Within MEAM (force field), MnFe2Co4Ni5 [Pmm2] (+0.8% isotropic strain within the (001) plane) is found to have a volume of 11.3 Å³ per atom. Pb6SSe2Te3 [C2/m] (+3.6% isotropic strain within the (001) plane) was studied in PET-OMAD-S (machine-learned potential), where its volume equals 31.1 Å³ per atom.